Simulation summary

r2SCAN+rVV10 on rescaled r2SCAN geometries predicts that the V_Al–C complex in Ni2Al3 [P-3m1] (minimum-energy site among the crystallographically distinct Al positions) (remark: not checked against measurements) has a log₁₀ cv for 50% C trapping at 100 °C (cv in vacancies per host atom) of -24.2, a log₁₀ cv for 50% C trapping at 400 °C (cv in vacancies per host atom) of -13.6 and a log₁₀ cv for 50% C trapping at 800 °C (cv in vacancies per host atom) of -8.8.